A surface Al atom (bonded to F and 4 O, and to N of the adsorbate; 1.7 Å below the adsorbate-free surface's top heavy atom) beside intact adsorbed SiMe2(NMe2)2 on a-Al₂O₃ (7.2 F/nm²) (0.90 nm⁻² coverage) was studied in PBEsol ΔSCF on r2SCAN+rVV10 geometries (remark: its lab check passed, but had no case like this; one small patch, and a learned potential made the glass; the surface is metastable, as it has a lower form), where its core-level Al 2p3/2 binding-energy shift (relative to the substrate's own line) equals 0.51 eV.
An Al atom (bonded to 2 C and Cl, and to N of the surface) of intact adsorbed AlMe2Cl on β-Si₃N₄(10-10) surface with 4.5 NH₂ and 4.5 NH groups per nm² (0.76 nm⁻² coverage) was studied in r2SCAN ΔSCF on r2SCAN+rVV10 geometries (remark: not checked against measurements), where its core-level Al 2p3/2 binding-energy shift (relative to Al bonded to 2 C and Cl in gaseous AlMe2Cl) equals -2.83 eV, its initial-state part of the Al 2p3/2 shift (relative to Al bonded to 2 C and Cl in gaseous AlMe2Cl) equals -1.59 eV and its final-state (screening) part of the Al 2p3/2 shift (relative to Al bonded to 2 C and Cl in gaseous AlMe2Cl) equals -1.24 eV.
Within PBEsol ΔSCF on r2SCAN+rVV10 geometries, a surface Al atom (bonded to 3 N, and to N of the adsorbate; level with the adsorbate-free surface's top heavy atom; one of 2 alike) beside adsorbed HfCp(NMe2)3 (with a ligand detached from its metal) on clean AlN(10-10) surface (0.59 nm⁻² coverage) (remark: its lab check passed, but had no case like this; partly dissociated, with a bond stretched by over 18%; at best metastable, as a reacted form is lower) is found to have a core-level Al 2p3/2 binding-energy shift (relative to the substrate's own line) of 0.48 eV.
An Al atom (bonded to O and 2 C, and to 2 Cu of the surface) of intact adsorbed AlMe2(OiPr) on clean Cu(111) surface (0.67 nm⁻² coverage) was studied in PBEsol ΔSCF on r2SCAN+rVV10 geometries (remark: not checked against measurements), where its core-level Al 2p3/2 binding-energy shift (relative to Al bonded to O and 2 C in gaseous AlMe2(OiPr), after adding the adsorbate-free surface's work function) equals -2.17 eV.
An Al atom (bonded to 3 O of the surface) of the adsorbed product of the step O-H* + (O)2AlMe* → (O)3Al* + CH4 (earlier: AlMe3 monomer binds at O-H and loses Me as CH4, then the grafted group loses Me as CH4 to another O-H) on amorphous SiO2 with 4.1 OH per nm² (coverage 0.69 per nm²) was studied in PBEsol ΔSCF on r2SCAN+rVV10 geometries (remark: not checked against measurements; one small patch, and a learned potential made the glass; the surface is metastable, as it has a lower form; the product may have lower forms), where its core-level Al 2p3/2 binding-energy shift (relative to Al bonded to 3 C in gaseous AlMe3) equals 2.17 eV.